1. zircon (ZrSiO₄), Na substitutional on Si, best-case growth conditions for incorporation, μ_Na = -2.56 eV and μ_Si = -7.11 eV with the elemental standard states as zero: r2SCAN with HSE06 band edges + a polaron self-interaction correction (remark: not converged with the cell's size; not checked against measurements) formation energy with Fermi level at valence band top (charge -2) 11.20 eV
2. In-Zn-O in the amorphous phase (In:Zn at. ratio 1:3), In atom (neighbours O at 2.15, 2.17, 2.17, 2.18, 2.26 and 2.37 Å; nearest metal Zn at 2.96 Å; 7.48 Å from the defect) at an O vacancy holding one H (charge 0; as H on metal; the missing O was bonded to 2 In and 2 Zn; nearest metals In at 2.0 Å, Zn at 2.1 Å, Zn at 2.3 Å, In at 2.6 Å and Zn at 2.7 Å): LAK on r2SCAN geometries (remark: a learned potential made the glass; it may ionize in a larger cell; this form is never the stable one in HSE06) net s spin on the atom (in its PAW sphere) 0.002 electrons, net p spin on the atom (in its PAW sphere) 0.000 electrons, net d spin on the atom (in its PAW sphere) 0.000 electrons